{"formula": "chalcopyrite lithium indium telluride", "case": "carriers: electrons", "xc": "a thermal average over PBEsol's bands (fitted to HSE06's, with spin-orbit coupling)", "electron conductivity mass m*c from the HSE06 band structure [m_e]": 0.260}
{"formula": "ScInO3", "sg": "R-3", "xc": "a thermal average over PBEsol's bands (fitted to HSE06's)", "electron conductivity mass m*c from the HSE06 band structure [m_e]": 0.458, "hole conductivity effective mass (HSE06 bands) [m_e]": 2.222}